Within PBEsol on HSE06 geometries, B on C's site next to a vacancy of C in 4H-SiC in P63mc (4H polytype, charge 0, spin 1/2, on the quasi-cubic site of C and the quasi-cubic site of C, about C1 symmetry, nucleus: Si with 3 C at 1.87 to 1.92 Å, 3.21 Å from the atom with the most spin) (remark: the isotropic part lacks core polarization) is found to have an isotropic ²⁹Si hyperfine coupling a of -164 MHz and an axial ²⁹Si hyperfine coupling b (A∥ = a + 2b) of -17.4 MHz.
Within transition-state theory on r2SCAN+rVV10, the reaction [C5H6O2]H* + Hf(NEtMe)4 → [C5H6O2]Hf(NEtMe)3* + HNEtMe (Hf(NEtMe)4 = tetrakis(ethylmethylamido)hafnium) at a full inhibitor layer of acetylacetone (enol) (bound by Hacac → C5H7O2* + ½ H2; 2.5 per nm²), less one molecule per cell, on bare Ru(0001) (1.57 nm² cell, gas at 10 Pa) (remark: not checked against measurements; with estimated vibrations) is found to have a Arrhenius activation energy of the reaction from the adsorbed state (250 °C) of 0.16 eV, a log10 of the prefactor of the reaction from the adsorbed state in s⁻¹ (250 °C) of 9.7, a log10 of the rate constant of the reaction from the adsorbed state in s⁻¹ (250 °C) of 8.2, a log10 of the reverse rate constant in s⁻¹ (250 °C) of 4.6 and a log10 of the reaction probability per collision (250 °C) of -0.3.
Within transition-state theory on optB88-vdW//r2SCAN+rVV10, the reaction aniline → NHPh* + H* (by N-H scission) on Cu (110), bare (1.08 nm² cell, gas at 10 Pa) (remark: r2SCAN+rVV10 missed its lab check on sticking probabilities) is found to have a Arrhenius activation energy of the reaction from the adsorbed state (250 °C) of 1.10 eV, a log10 of the rate constant of the reaction from the adsorbed state in s⁻¹ (250 °C) of 2.6, a log10 of the reverse rate constant in s⁻¹ (250 °C) of 4.1 and a log10 of the reaction probability per collision (250 °C) of -4.3.
Within scalar-relativistic ωB97M-V, an isolated pair of neutral N and As atoms (lowest electronic state found, classical scattering by the repulsive part of the potential, by centre-of-mass energy) (remark: not checked against measurements) is found to have a momentum-transfer cross section (at 100 eV) of 2.40 Å², a momentum-transfer cross section (at 300 eV) of 1.36 Å², a momentum-transfer cross section (at 1000 eV) of 0.629 Å² and a momentum-transfer cross section (at 3000 eV) of 0.275 Å².